Relaxed structures from a DFT study of interstitial H near the interface of orthorhombic Hf0.5Zr0.5O2(100) on amorphous Al2O3

They can include metastable forms and reference structures, such as a clean host or a free molecule. Learned potentials proposed many of the starting structures, and made any amorphous part.

A periodic cell (Al54HHf25O181Zr25, net moment 1 μB), relaxed in HSE06:
286
Lattice="11.3069 0 0 0.0483 11.343 0 0 0 24.4208" pbc="T T T"
O 6.203 1.598 0.104
O 7.101 3.971 0.056
O 3.616 8.173 0.124
O 7.543 8.666 0.107
O 4.482 10.776 0.097
O 1.378 3.39 0.172
O 8.635 6.105 0.176
O 4.692 4.479 0.281
O 10.077 10.071 0.396
O 8.973 2.185 0.494
O 11.139 6.457 0.521
O 1.807 10.99 0.526
Zr 6.41 11.114 0.951
Zr 1.912 1.639 1.14
Zr 8.865 4.248 1.148
Zr 4.148 6.38 1.061
Zr 11.104 8.31 1.232
Hf 1.077 5.063 1.424
Hf 5.542 3.038 1.48
Hf 7.563 7.211 1.511
Hf 3.246 9.733 1.467
Hf 9.868 0.617 1.557
O 3.777 1.822 1.816
O 8.154 10.96 1.965
O 10.645 4.051 2.081
O 1.536 8.611 2.079
O 5.931 6.197 2.24
O 9.451 7.926 2.425
O 0.416 1.146 2.494
O 2.796 5.648 2.529
O 5.085 10.22 2.468
O 7.309 3.417 2.571
O 6.055 1.22 2.719
O 3.854 8.007 2.742
O 1.625 3.406 2.793
O 8.368 5.671 2.801
O 10.552 10.298 2.88
O 0.382 6.418 3.1
O 7.103 8.555 3.103
O 2.648 10.95 3.123
O 9.397 1.779 3.214
O 4.886 3.958 3.229
Zr 4.346 0.636 3.732
Zr 8.795 9.658 3.713
Zr 11.147 2.894 3.782
Zr 2.113 7.432 3.792
Zr 6.593 5.133 3.866
Hf 7.562 1.847 4.085
Hf 3.075 4.089 4.121
Hf 9.888 6.37 4.081
Hf 5.331 8.651 4.091
Hf 0.804 10.899 4.107
O 3.196 2.028 4.638
O 7.741 11.123 4.639
O 10.023 4.344 4.674
O 5.46 6.621 4.712
O 0.961 8.866 4.659
O 0.159 1.287 5.129
O 2.422 5.832 5.129
O 9.226 8.106 5.092
O 4.701 10.393 5.121
O 6.946 3.541 5.19
O 5.819 1.3 5.385
O 1.325 3.551 5.417
O 8.106 5.834 5.386
O 3.567 8.126 5.39
O 10.392 10.372 5.454
O 8.855 2.038 5.83
O 4.355 4.306 5.848
O 11.14 6.58 5.813
O 6.64 8.867 5.801
O 2.105 11.099 5.835
Zr 1.959 1.789 6.411
Zr 8.754 4.088 6.418
Zr 4.234 6.367 6.414
Zr 11.016 8.633 6.41
Zr 6.517 10.902 6.396
Hf 9.985 0.62 6.731
Hf 0.969 5.148 6.73
Hf 7.77 7.426 6.718
Hf 3.265 9.701 6.747
Hf 5.499 2.879 6.752
O 3.786 1.73 7.313
O 10.585 3.999 7.314
O 6.084 6.274 7.264
O 1.539 8.602 7.311
O 8.319 10.837 7.324
O 0.462 1.119 7.735
O 2.737 5.675 7.713
O 7.268 3.419 7.763
O 9.531 7.959 7.766
O 5.056 10.212 7.799
O 6.147 1.159 8.048
O 8.455 5.679 7.994
O 3.903 7.963 8.011
O 10.649 10.209 8.045
O 1.616 3.398 8.064
O 9.415 1.78 8.487
O 4.911 3.992 8.495
O 0.391 6.306 8.455
O 7.178 8.528 8.455
O 2.7 10.821 8.503
Zr 6.636 5.163 9.018
Zr 2.131 7.387 9.015
Zr 4.397 0.584 9.054
Zr 11.118 2.868 9.055
Zr 8.854 9.716 9.088
Hf 0.836 10.817 9.304
Hf 7.617 1.853 9.424
Hf 3.111 4.006 9.374
Hf 9.894 6.394 9.358
Hf 5.396 8.578 9.411
O 5.392 6.541 9.837
O 0.954 8.815 9.932
O 3.215 1.973 9.954
O 10.089 4.373 10.006
O 7.733 11.176 9.987
O 2.465 5.737 10.245
O 0.214 1.196 10.303
O 7.044 3.595 10.346
O 9.314 8.121 10.421
O 4.758 10.336 10.514
O 8.08 5.889 10.551
O 10.323 10.437 10.641
O 5.754 1.351 10.726
O 1.322 3.483 10.728
O 3.541 8.064 10.672
O 6.798 8.903 11.01
O 8.906 2.03 11.168
O 4.376 4.241 11.236
O 11.136 6.62 11.182
O 2.126 10.93 11.2
Zr 1.882 1.562 11.536
Zr 4.111 6.281 11.644
Zr 8.633 4.164 11.658
Zr 11.071 8.76 11.655
Zr 6.525 10.864 11.707
Hf 0.806 5.06 11.893
Hf 7.884 7.421 11.967
Hf 3.398 9.542 12.122
Hf 10.015 0.616 12.182
Hf 5.329 2.733 12.232
O 5.91 6.85 12.345
O 10.458 4.133 12.661
O 2.359 5.935 12.736
O 8.447 10.688 12.718
O 3.416 1.985 12.772
O 1.513 8.543 12.796
O 0.39 1.65 12.932
O 7.104 3.384 12.966
O 8.319 5.712 13.102
O 9.685 8.092 13.133
O 11.126 10.359 13.118
O 6.107 0.911 13.22
O 5.212 9.793 13.188
O 3.821 7.71 13.44
O 7.397 8.26 13.836
O 9.432 1.981 13.91
Al 10.969 2.99 13.949
O 1.369 3.881 13.917
Al 5.634 7.81 13.894
O 2.878 10.443 13.909
O 4.412 3.807 14.144
Al 2.115 7.168 14.054
Al 8.681 9.513 14.086
Al 2.89 2.91 14.198
Al 1.207 9.918 14.201
Al 7.921 2.732 14.366
O 0.316 6.381 14.474
Al 7.687 5.751 14.749
Al 10.184 7.364 14.745
Al 6.406 0.33 14.848
O 5.934 6.089 14.797
Al 4.221 9.947 15.015
Al 4.478 5.182 15.206
O 1.589 8.43 15.296
O 7.787 10.554 15.273
O 8.094 4.148 15.416
Al 0.967 4.972 15.407
O 2.76 5.822 15.361
O 10.041 9.061 15.406
O 7.005 1.812 15.5
O 5.282 8.529 15.496
O 2.346 2.106 15.559
O 10.807 3.88 15.589
O 0.783 10.977 15.645
O 8.926 6.608 15.738
O 5.072 11.319 15.814
Al 1.668 0.901 16.514
O 3.248 9.931 16.535
Al 11.023 9.967 16.595
Al 9.371 3.999 16.655
O 4.448 4.901 16.959
Al 6.129 8.153 17.002
Al 2.213 8.64 16.956
Al 8.219 10.308 16.968
Al 7.333 1.994 17.195
O 1.167 5.233 17.227
O 9.085 2.335 17.268
O 7.864 8.634 17.334
O 6.651 6.466 17.438
O 9.822 10.909 17.449
Al 2.921 5.661 17.483
Al 4.346 10.998 17.5
Al 8.562 6.885 17.684
O 7.316 0.302 17.768
O 0.48 1.385 17.755
O 3.088 7.381 17.781
O 0.72 9.169 17.817
O 2.793 0.628 17.86
O 6.452 3.232 17.895
Al 5.942 4.865 17.915
O 5.35 9.416 17.937
O 8.991 5.082 17.992
Al 10.12 1.214 18.188
O 10.334 7.152 18.266
Al 0.214 5.85 18.602
O 5.062 0.302 19.006
Al 1.645 1.074 19.18
O 3.101 5.34 19.306
Al 0.046 8.337 19.315
Al 6.888 0.104 19.479
O 1.212 6.996 19.495
Al 4.993 9.216 19.62
O 5.863 4.948 19.682
O 7.994 6.816 19.716
O 10.172 2.09 19.767
O 1.661 2.828 19.753
O 10.849 4.717 19.772
Al 3.05 7.243 19.757
O 3.216 9.196 19.843
O 4.989 7.477 19.885
Al 9.043 5.134 19.961
O 0.527 11.182 19.993
O 8.738 0.154 20.076
O 9.837 8.903 20.147
O 4.436 2.838 20.339
O 8.117 3.697 20.323
Al 3.032 3.875 20.251
Al 6.324 6.471 20.335
Al 4.444 1.081 20.45
O 6.788 1.637 20.363
Al 0.064 3.178 20.41
O 6.396 10.018 20.368
O 2.765 0.536 20.513
Al 6.266 3.385 20.48
Al 8.579 1.963 20.647
Al 10.238 10.594 20.674
Al 2.055 10.235 20.756
O 0.828 8.935 20.983
Al 8.911 7.701 21.154
O 9.333 5.996 21.562
O 3.017 7.182 21.814
O 2.458 4.282 21.933
O 4.998 0.298 21.975
O 7.751 8.732 22.042
O 0.185 2.736 22.121
O 6.51 6.275 22.073
Al 6.319 10.294 22.12
O 6.222 3.523 22.292
H 4.498 5.672 22.318
O 8.717 2.062 22.415
Al 0.27 8.113 22.42
O 2.787 10.092 22.425
O 10.292 10.561 22.427
O 0.467 6.356 22.458
O 5.302 8.882 22.569
Al 2.122 5.894 22.66
Al 3.598 8.555 22.82
Al 1.757 2.965 22.92
O 9.864 7.982 22.905
Al 3.636 0.14 23.112
Al 6.612 7.786 23.126
Al 10.06 5.998 23.298
O 2.715 1.596 23.395
Al 7.278 2.507 23.403
Al 10.166 2.463 23.429
Al 6.019 4.982 23.41
Al 8.847 9.582 23.416
O 7.415 10.862 23.416
O 10.032 4.221 23.782
O 0.808 8.937 23.845
Al 0.237 10.675 23.835
O 11.128 1.091 24.243
O 5.917 6.676 24.327
O 2.423 5.823 24.385

A periodic cell (Al108HHf50O362Zr50, charge +1), relaxed in HSE06:
571
Lattice="11.3553 11.343 0 -11.2586 11.343 0 0 0 24.4208" pbc="T T T"
O -7.685 8.163 0.12
O 3.585 8.188 0.112
O -3.84 8.728 0.134
O -6.827 10.754 0.087
O 4.473 10.765 0.099
O -5.034 12.869 0.141
O 6.284 12.879 0.107
O -4.222 15.269 0.111
O 7.152 15.282 0.058
O -2.733 17.567 0.111
O 1.362 3.387 0.164
O -2.7 6.117 0.158
O 1.42 14.734 0.17
O 4.746 15.823 0.239
O 6.872 8.591 0.28
O 10.067 10.058 0.332
O -1.248 10.077 0.386
O -6.72 15.608 0.39
O -0.189 6.455 0.513
O -9.5 10.986 0.542
O 1.787 10.993 0.519
O 9.042 13.527 0.497
O -2.338 13.552 0.452
O -0.181 17.817 0.517
Zr -4.876 11.015 0.932
Zr 6.415 11 0.941
Zr 4.106 6.387 1.043
Zr -2.446 4.252 1.143
Zr -9.353 12.996 1.147
Zr 1.954 12.976 1.135
Zr -2.439 15.647 1.139
Zr 4.189 17.708 1.062
Zr -0.215 8.313 1.222
Zr -0.135 19.685 1.229
Hf 1.059 5.058 1.411
Hf 1.102 16.404 1.429
Hf -3.763 7.218 1.507
Hf -8.048 9.72 1.472
Hf 3.236 9.726 1.46
Hf 5.595 14.34 1.463
Hf -1.401 11.967 1.554
Hf 9.911 11.959 1.552
Hf -5.725 14.271 1.558
Hf -3.619 18.675 1.604
O 3.818 13.163 1.809
O -7.496 13.091 1.87
O 5.997 6.218 2.032
O 8.171 10.905 1.963
O -3.153 10.966 1.968
O -0.656 15.376 2.049
O -0.671 4.038 2.079
O 1.526 8.606 2.069
O 1.598 19.924 2.065
O -5.386 6.199 2.245
O -1.864 7.929 2.413
O -1.781 19.305 2.439
O 0.416 1.141 2.491
O 2.772 5.637 2.51
O -6.218 10.192 2.464
O 5.076 10.192 2.485
O 0.456 12.492 2.486
O 2.835 16.98 2.523
O 7.356 14.746 2.564
O -3.938 14.751 2.591
O -7.454 7.99 2.744
O 3.849 7.982 2.719
O 6.1 12.542 2.718
O 1.622 3.389 2.781
O -2.948 5.67 2.788
O -5.209 12.535 2.773
O 1.646 14.761 2.788
O -2.871 17.022 2.797
O -0.669 21.623 2.839
O -0.76 10.306 2.866
O 0.37 6.411 3.09
O -4.203 8.553 3.107
O -8.658 10.897 3.144
O 2.641 10.949 3.114
O 0.424 17.74 3.093
O 7.138 8.565 3.209
O -1.869 13.113 3.207
O 9.439 13.09 3.213
O -6.366 15.327 3.234
O 4.929 15.289 3.202
Zr -2.507 9.656 3.719
Zr 4.392 11.973 3.729
Zr -0.165 2.884 3.783
Zr 2.101 7.423 3.78
Zr 8.844 9.692 3.765
Zr -6.926 11.949 3.759
Zr -0.125 14.231 3.776
Zr -4.665 16.472 3.825
Zr 2.164 18.761 3.799
Zr -4.721 5.121 3.857
Hf 3.066 4.084 4.115
Hf -1.428 6.364 4.075
Hf -5.974 8.632 4.095
Hf 5.314 8.658 4.093
Hf -10.493 10.892 4.107
Hf 0.801 10.895 4.102
Hf -3.695 13.184 4.109
Hf 7.597 13.185 4.085
Hf 3.121 15.421 4.113
Hf -1.358 17.702 4.111
O 5.436 6.592 4.631
O 0.956 8.861 4.648
O 7.736 11.123 4.65
O -8.062 13.366 4.639
O 3.235 13.365 4.625
O -1.293 4.336 4.663
O -5.851 6.607 4.712
O -3.559 11.117 4.65
O -1.237 15.686 4.673
O 0.994 20.196 4.651
O 0.157 1.278 5.127
O 2.414 5.825 5.113
O -2.082 8.099 5.086
O -6.604 10.372 5.131
O 4.689 10.394 5.126
O 0.196 12.627 5.12
O 2.466 17.163 5.125
O -2.028 19.445 5.109
O -4.327 14.905 5.18
O 6.986 14.878 5.186
O 1.318 3.545 5.405
O -3.205 5.827 5.377
O -7.747 8.113 5.388
O 3.57 8.118 5.377
O -0.92 10.366 5.445
O 10.37 10.369 5.426
O -5.437 12.635 5.405
O 5.86 12.637 5.383
O 1.369 14.885 5.413
O -3.157 17.18 5.374
O -0.172 6.573 5.804
O -4.667 8.855 5.802
O 6.601 8.85 5.828
O -9.202 11.091 5.836
O 2.095 11.092 5.83
O -2.41 13.386 5.831
O 8.902 13.379 5.824
O -6.928 15.638 5.849
O 4.399 15.639 5.836
O -0.116 17.916 5.819
Zr -2.558 4.084 6.415
Zr 4.23 6.356 6.397
Zr -0.294 8.627 6.405
Zr -4.789 10.892 6.407
Zr 6.506 10.896 6.405
Zr -9.303 13.131 6.413
Zr 2.002 13.125 6.407
Zr -2.517 15.437 6.421
Zr 4.28 17.699 6.414
Zr -0.245 19.973 6.416
Hf 0.963 5.144 6.725
Hf -3.538 7.416 6.717
Hf 3.26 9.695 6.747
Hf -1.277 11.957 6.729
Hf 10.027 11.964 6.731
Hf 1.018 16.475 6.736
Hf -3.495 18.768 6.72
Hf -8.043 9.69 6.753
Hf -5.769 14.22 6.753
Hf 5.542 14.216 6.751
O 6.076 6.261 7.237
O -0.725 3.992 7.306
O -5.225 6.266 7.26
O 1.537 8.594 7.3
O -2.988 10.834 7.325
O 8.316 10.827 7.318
O -7.478 13.068 7.313
O 3.829 13.067 7.308
O -0.683 15.339 7.311
O 1.585 19.935 7.305
O 0.459 1.117 7.732
O 2.736 5.678 7.697
O 0.505 12.459 7.729
O 2.784 17.007 7.713
O -1.776 7.953 7.761
O -6.253 10.204 7.803
O 5.049 10.208 7.805
O -3.995 14.758 7.759
O 7.314 14.755 7.758
O -1.726 19.297 7.77
O -2.854 5.673 7.988
O -7.407 7.955 8.008
O 3.902 7.959 8.003
O -0.659 10.205 8.038
O 6.19 12.496 8.046
O -2.813 17.023 7.99
O -0.608 21.55 8.029
O 1.613 3.397 8.056
O -5.117 12.498 8.052
O 1.658 14.736 8.062
O 0.389 6.299 8.446
O -4.13 8.522 8.452
O 7.178 8.518 8.46
O -8.611 10.813 8.5
O 2.694 10.818 8.496
O -1.848 13.117 8.483
O 9.46 13.115 8.48
O -6.351 15.333 8.492
O 4.955 15.33 8.49
O 0.437 17.64 8.456
Zr -4.673 5.157 9.015
Zr 2.131 7.382 9.008
Zr -4.629 16.502 9.016
Zr 2.176 18.723 9.015
Zr -0.192 2.865 9.052
Zr -2.454 9.71 9.088
Zr 8.853 9.711 9.087
Zr -6.865 11.922 9.056
Zr 4.441 11.923 9.055
Zr -0.148 14.205 9.053
Hf -10.474 10.814 9.302
Hf 0.832 10.812 9.301
Hf 3.108 3.999 9.373
Hf -1.414 6.389 9.354
Hf -5.912 8.572 9.41
Hf 5.391 8.577 9.41
Hf -3.645 13.192 9.424
Hf 7.662 13.191 9.423
Hf 3.156 15.344 9.374
Hf -1.367 17.734 9.36
O -5.918 6.534 9.833
O 5.392 6.539 9.831
O 0.952 8.81 9.924
O -8.049 13.311 9.949
O 0.996 20.154 9.926
O -1.221 4.368 9.999
O -3.575 11.172 9.984
O 7.727 11.168 9.983
O 3.261 13.312 9.952
O -1.175 15.712 10.002
O 2.464 5.734 10.236
O 2.509 17.075 10.245
O 0.211 1.194 10.299
O 0.257 12.535 10.299
O -4.222 14.936 10.346
O 7.092 14.934 10.339
O -1.995 8.116 10.416
O -1.95 19.462 10.423
O -3.229 5.885 10.545
O -6.552 10.332 10.514
O 4.752 10.336 10.514
O -0.985 10.431 10.636
O 10.32 10.434 10.632
O -3.181 17.229 10.55
O 1.32 3.48 10.723
O -7.77 8.06 10.666
O 3.542 8.061 10.668
O -5.507 12.69 10.721
O 5.8 12.691 10.726
O 1.366 14.822 10.725
O -4.511 8.9 11.005
O 6.787 8.897 11.014
O -0.172 6.616 11.173
O -9.185 10.927 11.194
O 2.121 10.925 11.195
O -2.356 13.371 11.166
O 8.951 13.368 11.161
O -6.885 15.583 11.224
O 4.419 15.579 11.235
O -0.127 17.958 11.181
Zr -9.379 12.901 11.535
Zr 1.927 12.9 11.533
Zr 4.108 6.277 11.642
Zr 4.156 17.621 11.642
Zr -2.68 4.159 11.654
Zr -0.236 8.756 11.651
Zr -4.783 10.862 11.703
Zr 6.521 10.86 11.708
Zr -2.624 15.505 11.655
Zr -0.192 20.1 11.653
Hf 0.803 5.057 11.888
Hf 0.854 16.398 11.892
Hf -3.426 7.416 11.961
Hf -3.378 18.761 11.968
Hf -7.909 9.539 12.117
Hf 3.394 9.539 12.121
Hf -1.245 11.956 12.179
Hf 10.06 11.959 12.178
Hf -5.924 14.08 12.221
Hf 5.367 14.069 12.235
O -5.401 6.849 12.34
O 5.909 6.835 12.354
O -0.853 4.132 12.653
O 2.355 5.934 12.73
O -2.862 10.683 12.71
O 8.445 10.69 12.715
O -0.801 15.471 12.66
O 2.403 17.279 12.735
O 1.512 8.542 12.791
O -7.84 13.336 12.76
O 3.456 13.318 12.777
O 1.557 19.886 12.792
O 0.386 1.65 12.929
O 0.439 12.987 12.929
O -4.151 14.733 12.967
O 7.145 14.721 12.96
O -2.993 5.707 13.095
O -1.626 8.086 13.124
O -0.185 10.356 13.115
O -2.932 17.055 13.103
O -1.576 19.437 13.135
O -0.135 21.703 13.111
O -6.094 9.793 13.188
O 5.207 9.79 13.188
O -5.15 12.258 13.21
O 6.149 12.251 13.222
O -7.489 7.712 13.432
O 3.82 7.703 13.436
O -3.911 8.249 13.836
O 7.392 8.268 13.831
O -1.882 1.984 13.905
Al -0.344 2.992 13.943
O 1.364 3.882 13.915
Al -5.677 7.809 13.89
Al 5.632 7.816 13.891
O -8.429 10.448 13.899
O 2.874 10.443 13.907
O -1.823 13.319 13.906
Al -0.284 14.325 13.947
O 1.417 15.225 13.909
Al 2.11 7.169 14.049
Al -2.628 9.507 14.078
Al 8.677 9.517 14.084
O 4.454 15.137 14.15
O -6.845 15.171 14.123
Al 2.161 18.512 14.051
Al 2.895 2.924 14.182
Al 1.202 9.922 14.201
Al 2.929 14.242 14.203
Al 1.256 21.264 14.19
Al -3.329 14.075 14.36
Al 7.96 14.072 14.363
O 0.314 6.383 14.466
O 0.361 17.724 14.484
Al -3.63 5.754 14.739
Al -1.128 7.36 14.737
Al -3.563 17.081 14.747
Al -1.076 18.712 14.746
O -5.382 6.087 14.79
O 5.948 6.092 14.824
Al -4.848 11.673 14.837
Al 6.446 11.672 14.85
Al 4.21 9.95 15.02
Al -7.083 9.954 15.004
Al 4.474 5.192 15.197
Al 4.524 16.518 15.203
O 1.586 8.433 15.292
O -3.524 10.547 15.26
O 7.784 10.559 15.273
O 1.639 19.779 15.289
O -3.231 4.149 15.409
Al 0.962 4.975 15.402
O 2.755 5.828 15.358
O -1.271 9.054 15.397
O -3.143 15.482 15.424
Al 1.02 16.311 15.406
O 2.809 17.166 15.361
O -1.219 20.411 15.407
O -6.035 8.528 15.493
O 5.27 8.528 15.495
O -4.246 13.154 15.49
O 7.048 13.153 15.504
O -8.883 13.451 15.545
O -0.51 3.888 15.581
O -10.52 10.988 15.631
O 0.778 10.98 15.646
O 2.361 13.455 15.568
O -0.439 15.207 15.594
O -2.381 6.596 15.733
O -2.343 17.962 15.74
O -6.23 11.322 15.805
O 5.066 11.319 15.821
O -8.058 9.947 16.527
O 3.233 9.94 16.54
Al -9.566 12.246 16.492
Al 1.693 12.25 16.535
Al -1.949 4.018 16.64
Al -0.294 9.967 16.586
Al -0.233 21.326 16.582
Al -1.868 15.305 16.665
O 4.433 4.893 16.948
Al 2.269 19.994 16.944
Al -5.188 8.149 16.997
Al 6.122 8.155 16.999
Al 2.201 8.645 16.955
Al -3.093 10.298 16.953
Al 8.218 10.316 16.966
O 4.497 16.239 16.957
O 1.157 5.238 17.224
Al -3.917 13.327 17.183
Al 7.379 13.335 17.198
O 1.224 16.576 17.23
O -2.226 2.35 17.252
O -3.453 8.624 17.324
O 7.862 8.636 17.321
O -2.171 13.657 17.307
O -4.664 6.462 17.431
O -1.497 10.891 17.441
O 9.826 10.929 17.444
Al 2.911 5.669 17.476
Al -6.947 11.003 17.492
Al 4.336 10.993 17.505
Al 2.977 17.013 17.478
O -4.629 17.817 17.504
O 0.503 1.417 17.724
Al -2.759 6.882 17.672
O -3.962 11.634 17.742
Al -2.667 18.245 17.661
O 3.076 7.387 17.778
O 0.704 9.167 17.814
O 7.358 11.645 17.783
O -8.446 11.989 17.85
O 0.505 12.704 17.79
O 3.14 18.735 17.775
O 0.779 20.536 17.805
O -5.955 9.422 17.932
O 5.346 9.414 17.928
O 2.85 11.999 17.87
O -4.8 14.566 17.885
O 6.491 14.563 17.908
Al -5.339 16.183 17.897
Al 5.991 16.202 17.913
O -2.339 5.081 17.991
O -2.23 16.426 17.981
Al -1.162 1.249 18.142
O -0.896 18.518 18.236
O -0.993 7.146 18.271
Al -1.166 12.511 18.273
Al 0.206 5.851 18.601
Al 0.283 17.218 18.592
O -6.188 11.65 19.011
O 5.095 11.549 19.067
Al -9.595 12.445 19.155
Al 1.698 12.442 19.194
O 3.101 5.351 19.299
Al 0.025 8.336 19.306
O 3.155 16.699 19.308
Al 0.106 19.704 19.291
O 1.197 7.001 19.493
Al 6.958 11.423 19.5
Al -4.359 11.469 19.456
O 1.27 18.366 19.494
Al -6.292 9.229 19.619
Al 4.985 9.277 19.623
O -3.183 18.198 19.649
O 1.664 2.848 19.749
O -3.341 6.807 19.73
O -5.396 16.297 19.668
O 5.902 16.281 19.681
O -1.13 2.076 19.751
O -0.472 4.715 19.768
Al 3.039 7.26 19.759
O -8.07 9.216 19.847
O 3.202 9.215 19.837
O -1.068 13.522 19.786
O 1.723 14.203 19.762
O -0.393 16.131 19.812
Al 3.11 18.602 19.756
O -6.319 7.488 19.882
O 4.982 7.516 19.864
O -10.752 11.2 19.942
Al -2.194 16.488 19.907
Al -2.28 5.134 19.956
O 0.528 11.211 20.008
O -2.438 11.561 19.964
Al 6.359 6.534 20.126
O -1.496 8.91 20.143
O 8.784 11.492 20.106
O -1.42 20.283 20.125
Al 3.038 3.889 20.244
O -3.189 3.686 20.321
O -6.811 14.193 20.333
O 4.494 14.166 20.336
O -3.153 15.096 20.347
Al 3.109 15.231 20.251
Al 0.059 3.179 20.401
Al -5.01 6.457 20.354
O -4.867 10.033 20.355
O 6.47 9.964 20.372
Al -6.815 12.434 20.445
O -4.432 12.997 20.35
O 6.831 12.967 20.362
Al 0.14 14.579 20.43
O -8.492 11.907 20.507
O 2.813 11.898 20.537
Al 4.505 12.41 20.477
Al -4.991 14.737 20.492
Al 6.317 14.718 20.475
Al 10.282 10.636 20.616
Al 8.628 13.299 20.645
Al -2.655 13.358 20.637
Al -9.235 10.26 20.736
Al -1.052 10.591 20.667
Al 2.047 10.249 20.757
O 0.797 8.957 20.971
O 0.878 20.312 20.957
Al -2.415 7.696 21.146
Al -2.347 19.111 21.148
O -1.997 5.993 21.565
O -2.021 17.355 21.6
O 2.99 7.177 21.778
O 3.046 18.538 21.828
O 2.508 4.289 21.945
O 2.569 15.643 21.948
H -3.538 17.338 21.899
O -4.488 17.685 21.869
O -6.259 11.646 21.963
O 5.076 11.597 21.983
O 0.196 2.749 22.116
O -4.914 6.251 22.091
O -3.581 8.696 22.055
Al 6.351 10.226 22.131
Al -4.991 10.3 22.104
O 0.259 14.147 22.143
O 7.761 8.726 22.175
O -5.064 14.812 22.322
O 6.27 14.855 22.292
O 0.448 6.358 22.444
Al 0.256 8.117 22.408
O -8.537 10.115 22.423
O 2.771 10.09 22.425
O -1.037 10.57 22.418
O 10.36 10.638 22.374
O -2.512 13.424 22.4
O 8.77 13.392 22.417
O 0.497 17.688 22.444
Al 0.382 19.452 22.389
O 5.257 8.842 22.462
O -6.025 8.899 22.547
Al 2.108 5.905 22.637
Al 2.166 17.241 22.659
Al 3.567 8.531 22.795
Al -7.726 8.567 22.819
O -1.345 19.388 22.826
Al 1.771 2.972 22.918
O -1.456 7.989 22.903
Al 1.848 14.325 22.927
Al 6.455 7.706 23.146
Al -4.742 7.779 23.119
Al -7.613 11.489 23.112
Al 3.69 11.468 23.107
Al 8.996 9.716 23.245
Al -1.261 6.003 23.292
Al -1.204 17.389 23.321
Al -1.133 2.469 23.43
Al -2.469 9.585 23.402
O 7.481 10.796 23.44
O -3.871 10.877 23.368
O -8.537 12.941 23.404
O 2.782 12.939 23.394
Al -1.076 13.848 23.426
Al 7.321 13.821 23.4
Al 6.097 16.315 23.419
Al -3.897 13.776 23.499
Al -5.506 16.019 23.552
O -1.284 4.227 23.778
O 5.403 6.388 23.805
O 0.789 8.943 23.834
Al 0.221 10.683 23.827
O -1.286 15.613 23.784
O 0.877 20.28 23.83
Al 0.351 22.036 23.83
O -0.165 1.089 24.242
O -0.153 12.451 24.24
O -5.387 6.678 24.346
O 2.4 5.823 24.364
O 2.441 17.173 24.39
